First-principles data

amorphous ternary oxide containing indium and zinc in a mole ratio of 1 to 3, Zn atom (bonded to 3 O; to 4 O without the defect; 2.46 Å from the defect) at an O vacancy holding one H (charge +1; as H on metal; the missing O was bonded to 1 In and 3 Zn; nearest metals Zn at 1.7 Å, Zn at 2.2 Å, In at 2.2 Å, Zn at 2.5 Å and Zn at 3.2 Å); LAK on r²SCAN geometries (remark: such values missed their lab check; a learned potential made the glass); QCC C_Q for Zn-67 51.8 MHz
a-In–Ga–Zn–O with cation ratio In:Ga:Zn = 2:1:3, Zn atom (bonded to 4 O; 3.61 Å from the defect) at interstitial H (charge -1; as a hydroxyl; nearest metals Zn at 2.6 Å, Zn at 2.6 Å, In at 2.6 Å, In at 2.8 Å and In at 2.8 Å); HSE06 on r²SCAN geometries (remark: such values missed their lab check; a learned potential made the glass; it may ionize in a larger cell; metals trap two of the electrons, and in HSE06 such forms are almost never as stable as charge +1; includes a lasting rearrangement of the glass); QCC C_Q for Zn-67 24.9 MHz
amorphous ternary oxide containing gallium and zinc in a mole ratio of 1 to 5, Zn atom (bonded to 4 O at 1.90 to 2.03 Å) (the higher in coupling of 2 such), sample 4, generated by quenching, no defect introduced; HSE06 on r²SCAN geometries (remark: such values missed their lab check; a learned potential made the glass); QCC C_Q for Zn-67 18.2 MHz
a-In–Ga–Zn–O with cation ratio In:Ga:Zn = 1:3:6, Zn atom (neighbours O at 1.90, 1.90 and 2.00 Å; H at 1.63 Å; nearest metal Zn at 2.82 Å; 1.63 Å from the defect) at interstitial H (charge -1; as H on metal; nearest metals Zn at 1.6 Å, Zn at 1.7 Å, Zn at 2.8 Å, Zn at 2.8 Å and Ga at 2.9 Å); HSE06 on r²SCAN geometries (remark: such values missed their lab check; a learned potential made the glass; usually not the lowest form at this charge; includes a lasting rearrangement of the glass); QCC C_Q for Zn-67 8.7 MHz; electric field gradient asymmetry parameter 0.77
a-In–Ga–Zn–O with cation ratio In:Ga:Zn = 1:2:1, Zn atom (bonded to 4 O; 3.29 Å from the defect) at interstitial H (charge +1; as a hydroxyl; nearest metals Ga at 2.5 Å, In at 2.7 Å, In at 3.0 Å, Zn at 3.0 Å and Ga at 3.1 Å); LAK on r²SCAN geometries (remark: such values missed their lab check; a learned potential made the glass); QCC C_Q for Zn-67 29.3 MHz
amorphous ternary oxide containing indium and zinc in a mole ratio of 1 to 1, Zn atom (bonded to 4 O; 3.29 Å from the defect) (the lower in coupling of 2 such) at an O vacancy with one H 2.0 Å away (charge -1; as H on metal; the missing O was bonded to 1 In and 3 Zn; the metals nearest to the vacant site are In at 1.6 Å, Zn at 1.9 Å, Zn at 2.1 Å, Zn at 2.6 Å and Zn at 3.3 Å); r2SCAN meta-GGA (remark: such values missed their lab check; a learned potential made the glass; it may ionize in a larger cell; metals trap two of the electrons, and in HSE06 such forms are almost never as stable as charge +1); QCC C_Q for Zn-67 18.4 MHz; electric field gradient asymmetry parameter 0.70
amorphous In-Zn oxide (In:Zn = 1:5), Zn atom (bonded to 4 O; 3.74 Å from the defect) at an O vacancy (charge +2; the missing O was bonded to 1 In and 3 Zn; nearest metals Zn at 2.4 Å, Zn at 2.5 Å, Zn at 2.7 Å, Zn at 3.1 Å and In at 3.1 Å); r2SCAN meta-GGA (remark: such values missed their lab check; a learned potential made the glass; includes a lasting rearrangement of the glass); QCC C_Q for Zn-67 -17.9 MHz; electric field gradient asymmetry parameter 0.86
amorphous ternary oxide containing gallium and zinc in a mole ratio of 5 to 1, Zn atom (bonded to 5 O at 1.92 to 2.22 Å), sample 3, generated by quenching, no defect introduced; HSE06 on r²SCAN geometries (remark: such values missed their lab check; a learned potential made the glass); QCC C_Q for Zn-67 -20.6 MHz
amorphous ternary oxide containing indium and zinc in a mole ratio of 1 to 2, Zn atom (bonded to 4 O; 3.90 Å from the defect) at an O vacancy (charge 0; the missing O was bonded to 2 In and 1 Zn; nearest metals In at 1.6 Å, Zn at 1.6 Å, In at 2.1 Å, Zn at 2.9 Å and Zn at 3.2 Å); r2SCAN meta-GGA (remark: such values missed their lab check; a learned potential made the glass); QCC C_Q for Zn-67 -15.3 MHz; electric field gradient asymmetry parameter 0.34
a-In–Ga–Zn–O with cation ratio In:Ga:Zn = 2:1:1, Zn atom (bonded to 6 O; 3.61 Å from the defect) at an O vacancy (charge 0; the missing O was bonded to 1 In and 2 Ga; nearest metals Ga at 1.1 Å, Ga at 1.7 Å, In at 2.6 Å, In at 3.0 Å and Zn at 3.3 Å); HSE06 on r²SCAN geometries (remark: such values missed their lab check; a learned potential made the glass); QCC C_Q for Zn-67 11.4 MHz
amorphous ternary oxide containing gallium and zinc in a mole ratio of 1 to 2, Zn atom (bonded to 3 O; to 4 O without the defect; 2.12 Å from the defect) at an O vacancy (charge +2; the missing O was bonded to 1 Ga and 2 Zn; nearest metals Zn at 2.1 Å, Zn at 2.1 Å, Ga at 2.5 Å, Zn at 2.9 Å and Zn at 3.3 Å); LAK on r²SCAN geometries (remark: such values missed their lab check; a learned potential made the glass; includes a lasting rearrangement of the glass); QCC C_Q for Zn-67 45.2 MHz
a-In–Ga–Zn–O with cation ratio In:Ga:Zn = 1:1:2, Zn atom (bonded to 4 O; 3.30 Å from the defect) at an O vacancy with one H 4.3 Å away (charge -1; as H on metal; the missing O was bonded to 2 In and 2 Zn; the metals nearest to the vacant site are In at 1.7 Å, Zn at 1.9 Å, Zn at 2.0 Å, Zn at 2.6 Å and Zn at 3.3 Å); LAK on r²SCAN geometries (remark: such values missed their lab check; a learned potential made the glass; it may ionize in a larger cell; metals trap two of the electrons, and in HSE06 such forms are almost never as stable as charge +1; includes a lasting rearrangement of the glass); QCC C_Q for Zn-67 -9.2 MHz
amorphous In-Zn oxide (In:Zn = 2:1), Zn atom (neighbours O at 1.93, 1.99 and 2.04 Å; H at 1.62 Å; nearest metal Zn at 2.81 Å; 1.62 Å from the defect) at an O vacancy holding one H (charge +1; as H on metal; the missing O was bonded to 2 In and 2 Zn; nearest metals Zn at 1.8 Å, Zn at 2.0 Å, In at 2.1 Å, In at 3.0 Å and In at 3.7 Å); LAK on r²SCAN geometries (remark: such values missed their lab check; a learned potential made the glass; includes a lasting rearrangement of the glass); QCC C_Q for Zn-67 35.6 MHz; electric field gradient asymmetry parameter 0.48
a-In–Ga–Zn–O with cation ratio In:Ga:Zn = 1:4:1, Zn atom (bonded to 4 O; 2.86 Å from the defect) at an O vacancy holding one H (charge +1; as H on metal; the missing O was bonded to 1 In, 2 Ga and 1 Zn; nearest metals Ga at 1.8 Å, In at 2.3 Å, Ga at 2.8 Å, Zn at 2.9 Å and Zn at 3.2 Å); LAK on r²SCAN geometries (remark: such values missed their lab check; a learned potential made the glass); QCC C_Q for Zn-67 24.3 MHz
amorphous In-Ga-Zn oxide (In:Ga:Zn = 2:3:1), Zn atom (bonded to 4 O; 2.49 Å from the defect) at an O vacancy holding one H (charge -1; as H on metal; the missing O was bonded to 1 In, 2 Ga and 1 Zn; nearest metals Ga at 1.6 Å, Ga at 1.8 Å, Zn at 2.5 Å, In at 2.8 Å and Ga at 3.3 Å); HSE06 on r²SCAN geometries (remark: such values missed their lab check; a learned potential made the glass; metals trap two of the electrons, and in HSE06 such forms are almost never as stable as charge +1); QCC C_Q for Zn-67 37.0 MHz
amorphous ternary oxide containing gallium and zinc in a mole ratio of 1 to 1, Zn atom (bonded to 4 O; 2.90 Å from the defect) at interstitial H (charge -1; as H on metal; nearest metals Zn at 1.7 Å, Ga at 1.8 Å, Zn at 2.6 Å, Ga at 2.7 Å and Zn at 2.7 Å); HSE06 on r²SCAN geometries (remark: such values missed their lab check; a learned potential made the glass; usually not the lowest form at this charge); QCC C_Q for Zn-67 26.9 MHz